DFT results

- Cu3Ge2Si3P6(110) surface (space group I-43m): r2SCAN meta-GGA surface energy 1.0 J/m2
- FeCrWO6 (space group P312): r2SCANh net moment 0.2 μB/atom
- Sc3S4 (space group I4/mmm): r2SCAN meta-GGA energy of formation -2.2 eV/atom
- ordered In2Zr0.5Ti0.5Se5(001) surface (space group P1): r2SCAN+rVV10 surface energy 0.3 J/m2
- Ca6Mg2O (space group Fm-3m): r2SCAN meta-GGA volume 30 Å³/atom
- LiTaIrGa (space group F-43m): r2SCAN+rVV10 volume 14 Å³/atom
- In3AlN4 (space group Cm): r2SCAN+rVV10 energy of formation -0.5 eV/atom
- Mg2W3O8 (space group Cm): r2SCAN meta-GGA energy of formation -2.4 eV/atom
- (NF4)(BF4) (space group P-43m): r2SCAN+rVV10 net moment 0.0 μB/atom
- alpha-Bi2Te3, temperature: 300, bands: hse06, carriers: holes, doping: 19: AMSET without the carriers' screening of phonons (r2SCAN's bands fitted to HSE06's, with spin-orbit coupling) share of polar phonons in the pure crystal's scattering of holes at 300 K 87 %, rate at which polar phonons scatter holes in the pure crystal at 300 K 42.3 per ps, conductivity with 10¹⁹ holes per cm³ at 300 K by AMSET 286 S/cm, Seebeck coefficient with 10¹⁹ holes per cm³ at 300 K by AMSET 216 μV/K
- Y3InSe6 (space group Cmc2_1): r2SCAN+rVV10 net moment 0.0 μB/atom
- Pd5GaAs(201) surface (space group P4/mmm): r2SCAN meta-GGA surface energy 1.4 J/m2